DFT results

Compound, Space group, Case, Theory, Remark, Result
interstitial O in amorphous Ga-Zn oxide (Ga:Zn = 5:1), -, "at a site where it rests at charge 0 as a peroxide ion, with O bonded to Ga at 1.89 Å, and O bonded to Ga at 1.93 Å, Ga at 1.96 Å", r2SCAN, "a learned potential made the glass; not checked against measurements, and a related check on crystals missed; the RPA puts such levels lower in energy; one site in one model", (0/−2) level's depth below the conduction band minimum 1.09 eV
WSi2, "I4/mmm, #139", native Si interstitial, PBEsol + dilute-defect thermodynamics, not checked against measurements; may not be converged with the cell's size, "effective energy of formation of the defect at low temperature, stoichiometric crystal 6.04 eV"
Hdmap adsorbed on Ni(111), -, Hdmap: 1-dimethylamino-2-propanol, detailed balance with unit sticking on optB88-vdW//rev-vdW-DF2, the same calculation in rev-vdW-DF2 missed its lab check on binding energies, common logarithm of the desorption rate coefficient k_des in s⁻¹ at 200 °C 5.1; common logarithm of the desorption rate coefficient k_des in s⁻¹ at 300 °C 7.3; common logarithm of the desorption rate coefficient k_des in s⁻¹ at 400 °C 8.8
O vacancy in the vicinity of the a-InGa3Zn2O8/a-Al2O3 interface, -, "1.1 Å into the amorphous InGa3Zn2O8 from interface 1, total charge +2, reaction: H in the O vacancy + H on a nearby anion → the vacancy + H2", r2SCAN, one path at one site in one model; not checked against measurements, reverse barrier 0.64 eV
Si-substituted wurtzite AlN (cation-site fraction 18.8%) with compensating cation vacancies (cation-site fraction 6.25%), -, "σ = 0, monodomain, single SQS configuration, Al36Si9N48", r2SCAN, not checked against measurements, "piezoelectric stress coefficient e33 1.46 C/m2; piezoelectric stress coefficient e31 -0.57 C/m2; piezoelectric stress coefficient e15 -0.28 C/m2; effective piezoelectric stress coefficient e31,f of a clamped film -0.98 C/m2"
NiSi, Pnma, "dissolved Sn, rich limits set by the pure elements or spontaneous vacancies, ignoring other compounds", r2SCAN, not checked against measurements, "equilibrium interstitial diffusion activation energy Q in the Ni-rich limit, measured from its lowest-energy site 5.73 eV; equilibrium interstitial diffusion activation energy Q in the Si-rich limit, measured from its lowest-energy site 4.78 eV"
Ga(CH3)3 + HI → Ga(CH3)2I + CH4 (gas-phase protonolysis), -, -, PBE0-D3(BJ)//ωB97X-D3(BJ), the same calculation in ωB97M-V missed its lab check on activation energies, activation enthalpy at 298 K relative to the separated reactants on the singlet surface 0.6 kJ mol⁻¹
gaseous TiCl2(OEt)⁻, -, "triplet, anion of: dichloro(ethoxo)titanium", ωB97X-D3(BJ), -, Hirshfeld charge on Ti 0.18 e; partial charge per Cl atom (Hirshfeld) -0.42 e; Hirshfeld charge of the OEt ligand -0.34 e; Hirshfeld spin population on the Ti atom 1.87; Hirshfeld atomic spin population of each Cl 0.05; Hirshfeld spin population on the ethoxy ligand 0.03
gas-phase reaction LiBr → Li + Br, -, -, r2SCAN-D4//PBE0-D3(BJ), not checked against measurements, bond strength as the dissociation enthalpy at T = 298 K 406.6 kJ mol⁻¹
"thermally driven atomic layer deposition of RhSi on RhSi(011) (MnP prototype, b < a < c, Si termination) with the RhH(PF3)4 half-cycle followed by the SiH2Cl2 half-cycle", -, "doses: 10 Pa for 2 s then 100 Pa for 10 s, with 5 s purges", a mean-field microkinetic model on rev-vdW-DF2 (worse than guessing on published processes), "this model missed its lab check; growth from the precursor alone may be false; no growth of RhSi; that may be false, as this functional puts deposition too far uphill", net Rh atom uptake per ALD cycle at 100 °C 0.00 atoms/nm²; net Si atom uptake per ALD cycle at 100 °C 0.00 atoms/nm²
gaseous SbH2(vinyl), -, name: dihydrido(vinyl)antimony, binary-encounter-Bethe (BEB) theory on Hartree-Fock orbitals with an ωB97M-V threshold, not checked against measurements, total electron-impact ionization cross section at 70 eV 10.2 Å²; total electron-impact ionization cross section at 100 eV 9.58 Å²; total electron-impact ionization cross section at 200 eV 7.19 Å²; total electron-impact ionization cross section at 500 eV 4.04 Å²; total electron-impact ionization cross section at 1000 eV 2.41 Å²
gas-phase dissociative ionization e⁻ + Zn(OH)(acac) → Zn(acac)⁺ + OH + 2 e⁻, -, acac: acetylacetonato, B2GP-PLYP-D3(BJ)//ωB97X-D3(BJ), not checked against measurements, thermodynamic threshold energy at 0 K 10.98 eV
amorphous Si3N4 with 4.3 NH2 and 4.3 NH per 100 Å² of surface, -, "reaction [C5H7O2]* + TiCl4 → Cl* + [C5H7O2]TiCl3 at a full inhibitor layer of acetylacetone (enol) (bound by Hacac + NH2* → C5H7O2* + NH3; 3.4 per nm²), A = 1.16 nm², P = 10 Pa", transition-state theory on optB88-vdW//r2SCAN+rVV10, not checked against measurements; its edge-sharing tetrahedra may be unusually reactive; one patch of a glass that a learned potential made; the slab has a lower form; with estimated vibrations, −kB d ln k_des/d(1/T) of the gaseous product at 250 °C 1.10 eV; log10 k_des (k_des in s⁻¹) for the gaseous product at 250 °C 8.7
pristine W(110), -, "reaction [C5H7O2]* + Ru(tmm)(CO)3 → [C5H7O2]Ru(tmm)(CO)2* + CO (Ru(tmm)(CO)3 = tricarbonyl(trimethylenemethane)ruthenium) at a full inhibitor layer of acetylacetone (enol) (bound by Hacac → C5H7O2* + ½ H2; 2.7 per nm²), supercell area of 1.48 nm²", r2SCAN+rVV10, -, Bader partial charge on the reacting O atom in the transition-state structure -1.21 e; Bader partial charge on the reacting Ru atom in the transition-state structure 0.82 e; Bader partial charge on the reacting C atom in the transition-state structure -0.03 e
[YF2(H2O)6]+ in water, -, "CN 8 dodecahedron, mult. = 1", ωB97M-V/SMD//B3LYP-D4 with no outer waters, -, Wiberg bond index (WBI) between Y and F 0.57; min. Y–O(aqua) Wiberg bond order (WBO) 0.24; max. WBI(Y–OH2) 0.27
amorphous indium-zinc oxide (1:5 In:Zn), -, "O atom (bonded to 4 Zn; 3.97 Å from the defect) at an O vacancy (charge +2; the missing O was bonded to 4 Zn; nearest metals Zn at 2.1 Å, Zn at 2.5 Å, Zn at 2.6 Å, Zn at 2.7 Å and Zn at 3.7 Å)", r2SCAN, "not checked against measurements; a learned potential made the glass; includes a lasting rearrangement of the glass; without the cell's charged background, about 0.2 eV higher per unit of positive charge; with the core hole its sign may differ", "initial-state O 1s binding energy relative to the average for oxygen in the defect-free film 0.38 eV; O 1s binding energy shift in the initial-state approximation, relative to the same atom without the defect 0.50 eV"